* single Au atom adsorbed at the B step edge (triangular microfacet) of Ag(111): RPBE (remark: the same calculation in r2SCAN+rVV10 missed its lab check on metal adatoms) adsorption energy at the step's foot, from the free atom (negative if bound) -2.519 eV
* single Sn atom adsorbed at the B step edge (triangular microfacet) of Rh(111): DFT-PBEsol (remark: the same calculation in r2SCAN+rVV10 missed its lab check on metal adatoms) adsorption energy at the step's foot, from the free atom (negative if bound) -5.861 eV
* a single Sn adatom at a close-packed step of fcc Co(100): RPBE (remark: the same calculation in r2SCAN+rVV10 missed its lab check on metal adatoms) adsorption energy at the step's foot, from the free atom (negative if bound) -4.058 eV
* single Al atom adsorbed at an A-type, square-microfaceted step of Zr(0001): r2SCAN+rVV10 (remark: this method missed its lab check on metal adatoms; the slab's magnetism may be an artefact) adsorption energy at the step's foot, from the free atom (negative if bound) -4.454 eV
* single Sn atom adsorbed at a close-packed step of Ta(110): r2SCAN+rVV10 (remark: this method missed its lab check on metal adatoms; the slab's magnetism may be an artefact) adsorption energy at the step's foot, from the free atom (negative if bound) -5.372 eV